Task: estimate the r2SCAN+rVV10 result for AlFeSb [F-43m].
Answer: volume 18.1 Å³/atom

Task: estimate the r²SCAN result for CaSr2H6 [Pnma].
Answer: volume 13.8 Å³/atom

Q: What does r2SCAN+rVV10 give for InBi3Se6 [P3m1]?
A: The volume is 29.2 Å³/atom.

Task: estimate the r²SCAN result for Al5RuCoFe3 [Pm].
Answer: volume 12.6 Å³/atom